Q: What does DFT-HSE06 give for a Ge-for-In substitution (Ge$_\text{In}$) in ordered In$_{0.5}$Al$_{0.5}$Bi in I$\bar{4}$2d (substitution level 1/8) (remark: doubtful: it includes the strain energy of another functional's geometry)?
A: The substitution energy is 1.07 eV.

Q: What does PET-OMat-S (machine-learned potential) give for HfSiSe4 in I41/a?
A: The V/N is 22.3 Å³ per atom.

Q: What does DFT (LDA) give for Fe8Co2Si in C2/m?
A: The density of states N(E) averaged over approximately E$_F$ ± 0.4 eV is 1.002 states/eV per atom, the spin polarisation near the Fermi level is -12.65 % and the maximum site-projected spin moment is 2.426 μ_B.

Q: What does DFT-r2SCAN give for a P-for-Ge substitution (P$_\text{Ge}$) in Zr$_3$GeO$_8$ in I$\bar{4}$2m (substitution level 1/4)?
A: The calculated largest energy gap near the Fermi level is 4.371 eV and the calculated energy gap between occupied and unoccupied states is 0.000 eV.

Q: What does SOGGA give for a neutral missing Se atom (V$_\text{Se}$) (site 1 of 5) in a sheet of Ga$_5$InTeSe$_5$ (simulation box of 36 atoms) (remark: doubtful)?
A: The EA is 4.53 eV.

Q: What does AM05 give for a neutral Ga-on-Rh antisite defect (Ga$_\text{Rh}$) in RhCoZnGa intermetallic in F$\bar{4}$3m (relative to the pure elements, supercell of 32 atoms) (remark: doubtful: it includes the strain energy of another functional's geometry)?
A: The ΔE$_f$ is 1.30 eV.

Q: What does DFT-PBEsol give for an Ag-for-Pt substitution (Ag$_\text{Pt}$) (next to 8 Nb and 4 Pt) in Nb$_2$Pt$_3$ intermetallic in C2/m (substitution level 1/21)?
A: The substitution energy is 1.76 eV.

Task: estimate the DFT (LDA) result for a freestanding sheet of VOBr$_2$ (vanadium oxydibromide) in Immm (1 ML).
Answer: calculated band gap 0.00 eV